Simulation summary

DFT-r2SCAN predicts that an extra Bi atom in porous organosilicate glass (SiCOH) with two methyl groups to three Si (mean over cells' lowest sites) (remark: not checked against measurements; the glass is a bond-switching model) has an E(2+/+) - E_VBM of 0.79 eV, an E(+/0) - E_VBM of 2.36 eV and an E(0/−) - E_VBM of 5.04 eV.
G₀W₀@r2SCAN + r2SCAN relaxation energies gives the nitrogen interstitial in luzonite Ga3AlAs4 (atomically ordered alloy) (remark: a lower state may be missing; not converged with the cell's size; not checked against measurements) an E(0/−) - E_VBM of 0.84 eV.
DFT-HSE06 gives Fe on Ti's site in anatase TiO2 (space group I41/amd) (net spin 4 μB at charge +2 and 3 μB at charge +1) (remark: the same atoms are lower as another defect; the spin is unsure; the host itself traps this carrier about as well) an E(2+/+) - E_VBM of 0.74 eV and an E_CBM - E(2+/+) of 2.94 eV.
DFT-HSE06 gives a nickel-on-bismuth substitution in monoclinic Bi1 Sb1 Te3 (space group P2/m, #10) (atomically ordered alloy) (remark: an unsure finite-size correction; spin-orbit coupling matters here, and is left out; less sure for a partly filled d or f shell; a charge may not be stable; this method missed its lab check) an E(−/2−) - E_VBM of 0.57 eV and an E_CBM - E(−/2−) of 0.06 eV.
DFT-r2SCAN predicts that the hydrogen–gallium complex (H_i–Ga_Al) in alpha-Al2O3 (spin-polarized, total moment 1 μB at charge state -2 and 0 μB at charge state -3, not the lowest-energy structure but a metastable one at charge state -3) (remark: the pair isn't bound at some charges; one charge would lose its carrier to a band; this method missed its lab check) has an E(2−/3−) - E_VBM of 7.29 eV and an E_CBM - E(2−/3−) of -0.14 eV.
DD-r2SCAN predicts that Mg on Si's site in 3C-SiC (space group F-43m) (net spin 2 μB at charge 0 and 1 μB at charge -1) has an E(0/−) - E_VBM of 0.96 eV and an E_CBM - E(0/−) of 1.65 eV.
DD-r2SCAN gives the vacancy–aluminum complex (V_N–Al_Ga) in Ga1 N1 (total spin moment of 0 μB in the +3 charge state and 1 μB in the +2 charge state) (remark: one charge is never the lowest (negative U); the pair isn't bound at some charges) an E(3+/2+) - E_VBM of 0.84 eV and an E_CBM - E(3+/2+) of 2.85 eV.
dielectric-dependent range-separated hybrid r2SCAN predicts that interstitial Nb inside the layer in free-standing monolayer 2H-MoS2 (remark: the same atoms are lower as another defect; such values missed their lab check) has an E(0/−) - E_VBM of 1.64 eV, an E_CBM - E(0/−) of 1.11 eV and an absolute (0/-1) transition level (vacuum level = 0) of -5.02 eV.
DFT-r2SCAN predicts that the lithium–carbon complex (Li_i–C_O) in alpha-quartz SiO2 (space group P3_221, #154) (total spin moment of 0 μB in the +3 charge state and 1 μB in the +2 charge state) (remark: the same atoms are lower as another defect; one charge is never the lowest (negative U); the pair isn't bound at some charges; an unsure charge correction; this method missed its lab check) has an E(3+/2+) - E_VBM of 0.58 eV and an E_CBM - E(3+/2+) of 6.03 eV.
DD-RSH-CAM predicts that the silicon interstitial in orthorhombic O2 Zr1 (space group Pca2_1, #29) (remark: a lower state may be missing; this method missed its lab check) has an E(0/2−) - E_VBM of 5.42 eV and an E_CBM - E(0/2−) of 1.06 eV.
DFT-HSE06 gives a sulfur-on-arsenic substitution in cubic Al3 As4 In1 (space group P-43m, #215) (atomically ordered alloy) (remark: a charge may not be stable; this method missed its lab check) an E(+/−) - E_VBM of 2.08 eV and an E_CBM - E(+/−) of 0.07 eV.
DD-RSH-CAM predicts that an yttrium-on-cadmium substitution in cubic Cd1 Mg3 Te4 (space group P-43m, #215) (atomically ordered alloy) (remark: spin-orbit coupling matters here, and is left out; a lower state may be missing; a charge may not be stable; this method missed its lab check) has an E(+/0) - E_VBM of 3.13 eV, an E_CBM - E(+/0) of 0.23 eV, an E(0/−) - E_VBM of 3.20 eV and an E_CBM - E(0/−) of 0.16 eV.
HISS gives the hydrogen–vacancy complex (H_i–V_Si) in β-Si3N4 (spin-polarized, total moment 0 μB at charge state +1 and 1 μB at charge state 0, not the lowest-energy structure but a metastable one at charge state 0) (remark: the same atoms are lower as another defect; this method missed its lab check) an E(+/0) - E_VBM of 2.04 eV and an E_CBM - E(+/0) of 4.58 eV.
DFT-r2SCAN predicts that the lutetium–carbon complex (Lu_Hf–C_O) in monoclinic HfO2 (space group P2_1/c, #14) (lowest-energy configuration for each charge state) (remark: not checked against measurements) has an E(2+/0) - E_VBM of 2.31 eV, a ∂(ε(+2/0) − E_VBM)/∂P of 19 meV/GPa and a ∂(E_CBM − ε(+2/0))/∂P of -14 meV/GPa.
DD-r2SCAN gives a phosphorus-on-aluminum substitution in Al1 N1 (total spin moment of 1 μB in the -3 charge state and 0 μB in the -4 charge state) (remark: one charge is never the lowest (negative U); an unsure charge correction) an E(3−/4−) - E_VBM of 6.04 eV and an E_CBM - E(3−/4−) of 0.61 eV.
r2SCAN+rVV10 gives OH on As's site in free-standing monolayer arsenene (buckled honeycomb) (remark: such values missed their lab check) an E(+/0) - E_VBM of -0.38 eV, an E_CBM - E(+/0) of 2.30 eV, an absolute (+1/0) transition level (vacuum level = 0) of -6.05 eV, an E(0/−) - E_VBM of 1.64 eV, an E_CBM - E(0/−) of 0.28 eV and an absolute (0/-1) transition level (vacuum level = 0) of -4.03 eV.